Simulation summary

DFT (PBEsol) run on Cu2Sb-type MnAlGe [P4/nmm], (100) surface, 5.8 Å film finished: density of states within about 0.2 eV of the Fermi level = 0.788 states/eV per atom, spin polarisation near the Fermi level = -21.84 %, largest spin moment on one atom = 2.360 μB
DFT (PBE) run on PtNiSi2 [Pmn21], (010) surface, 16.2 Å film finished: density of states within about 0.2 eV of the Fermi level = 0.412 states/eV per atom
DFT-LDA run on rocksalt ZrN [#225] finished: density of states within about 0.2 eV of the Fermi level = 0.312 states/eV per atom, mean Fermi velocity = 10.77 10⁵ m/s
DFT (PBE) run on GaBAs2(11-20) surface [#156], 5.6 Å slab finished: density of states within about 0.2 eV of the Fermi level = 0.190 states/eV per atom
DFT (PBEsol) run on rock-salt HfN [Fm-3m], (001) surface, 9.0 Å film finished: density of states within about 0.2 eV of the Fermi level = 0.441 states/eV per atom
RPBE run on L10 NiFe(110) surface [#123], 8.8 Å slab finished: density of states within about 0.2 eV of the Fermi level = 0.819 states/eV per atom, spin polarisation near the Fermi level = -61.86 %, largest spin moment on one atom = 3.032 μB
DFT (PBEsol) run on PdNiSi2(100) surface [#31], 8.5 Å slab finished: density of states within about 0.2 eV of the Fermi level = 0.403 states/eV per atom
DFT (r2SCAN) run on hcp Ir [P63/mmc], (0001) surface, 20.0 Å film finished: density of states within about 0.2 eV of the Fermi level = 1.321 states/eV per atom
RPBE run on Ti2CSi(010) surface [#26], 14.1 Å slab finished: density of states within about 0.2 eV of the Fermi level = 0.510 states/eV per atom
DFT (PBE) run on hexagonal close-packed Rh(0001) surface, 8.8 Å slab finished: density of states within about 0.2 eV of the Fermi level = 2.109 states/eV per atom
DFT (PBEsol) run on TiCoCuAl [P4mm] finished: density of states within about 0.2 eV of the Fermi level = 0.697 states/eV per atom, mean Fermi velocity = 3.015 10⁵ m/s
DFT (PBE) run on InN, (110)-oriented film, ≈8 Å thick, In → Ga substitution at the outermost In sites finished: density of states within about 0.2 eV of the Fermi level = 0.275 states/eV per atom
DFT (PBEsol) run on NiSi, (001) film, about 11 Å thick, with Pt for the outermost Ni finished: density of states within about 0.2 eV of the Fermi level = 0.323 states/eV per atom
DFT-LDA run on WGeSi(001) surface [#63], 11.5 Å slab finished: density of states within about 0.2 eV of the Fermi level = 0.609 states/eV per atom
DFT (PBE) run on Cu, (0001)-oriented film, ≈15 Å thick, Cu → Ag substitution at the outermost Cu sites finished: density of states within about 0.2 eV of the Fermi level = 0.301 states/eV per atom
DFT (PBEsol) run on Li, (110)-oriented film, ≈10 Å thick, Li → Ag substitution at the outermost Li sites finished: density of states within about 0.2 eV of the Fermi level = 0.323 states/eV per atom